Calculated properties

α-cristobalite SiO<sub>2</sub>(101) slab terminated by 4.9 single Si–OH groups per nm² of surface, etch step (*O)3SiF + HCl(g) + H2O(g) → (*O)2SiClF + *OH + H2O(g) (HCl breaking the Si-O back bond, with H2O as the proton's relay), computational cell spanning 1.63 nm² in the surface plane; HSE06-D3(BJ)//r²SCAN+rVV10 with a ωB97M-V cluster correction (remark: not checked against measurements); ΔE<sub>ads</sub> of the co-adsorbed reactant pair (negative if favorable) -0.74 eV; net energy change from isolated reactants to isolated products 0.85 eV; energy of the adsorbed products relative to the separated reactants 0.29 eV